DFT results

crystal, space group, system, theory, remark, result
3C-silicon carbide, F-43m, "In_C, with the pure elements as reservoirs", HSE06, not checked against measurements, "E_f(q = 0, EF = E_VBM) 9.79 eV; E_f(q = -1, EF = E_VBM) 11.81 eV"
wurtzite aluminum nitride, -, "Sc_Al, with the pure elements as reservoirs", r2SCAN with HSE06 band edges, not checked against measurements, defect formation energy at mid-gap 0.14 eV; thermodynamically stable charge state at EF = E_VBM + Eg/2 0.00 e
the aqueous cleavage of the Si-O bond of Si(CH3)2F-OSiH3 (a cluster model of a low-k organosilicate) by F⁻, -, "3 further explicit waters, etchant at 1 mol/L, associative path", r2SCAN-D4/SMD//B3LYP-D4, this method missed its lab check, "overall free-energy barrier ΔG‡ (25 °C, largest climb from the reactants or any earlier minimum) 64.9 kJ/mol; log10 of the reaction rate per bond in 1/s from the Eyring equation at 25 °C with 1 M etchant 1.4"
decomposition of surface-bound CN to surface-bound carbon and nitrogen atoms on aluminum/scandium-terminated Al3Sc(111), -, -, harmonic transition-state theory on RPBE//rev-vdW-DF2, the surface itself rearranges, "log10(k1/s⁻¹), forward step, T = 200 °C 4.1; log10(k1/s⁻¹), forward step, T = 300 °C 5.7; log10(k1/s⁻¹), forward step, T = 400 °C 6.8"
CH3O adsorbed on Al-terminated θ-CuAl2(001), -, 1.46 nm² cell, r2SCAN+rVV10//rev-vdW-DF2, not checked against measurements; the surface itself rearranges, "E_f/adsorbate (mean) at 5.5 per nm², gas references CH4, H2O and H2 -0.40 eV; E_f/adsorbate (mean) at 8.2 per nm², gas references CH4, H2O and H2 -0.37 eV"
Si in place of one Ti atom in the top plane of the Si/Ti-terminated C54-TiSi2(131) surface, -, axes a < b < c, r2SCAN+rVV10 on rescaled rev-vdW-DF2 geometries, the same calculation in rev-vdW-DF2 missed its lab check on pure metals, "substitutional formation energy E_form (Si supplied by solid silicon, Ti removed to solid titanium) 1.53 eV; E_segr from a like site at 4.6 Å depth to this site (negative if exothermic) -2.67 eV"
a-In–Ga–Zn–O with cation ratio In:Ga:Zn = 2:1:2, -, "Ga atom (bonded to 5 O at 1.91 to 1.99 Å), defect-free, quenched sample 1", r2SCAN with semicore states, such values missed their lab check; a learned potential made the glass, ⁷¹Ga quadrupole coupling constant (C_Q) 11.3 MHz
a-In–Ga–Zn–O with cation ratio In:Ga:Zn = 1:3:2, -, "O atom (bonded to 1 In, 1 Ga and 1 Zn; 2.51 Å from the defect) at an O vacancy holding one H (charge +1; as H on metal; the missing O was bonded to 3 Ga; nearest metals Ga at 1.7 Å, Ga at 1.9 Å, Ga at 2.0 Å, Zn at 3.5 Å and Zn at 3.5 Å)", r²SCAN, such values missed their lab check; a learned potential made the glass, C_Q(¹⁷O) 5.68 MHz; electric-field-gradient (EFG) asymmetry η 0.68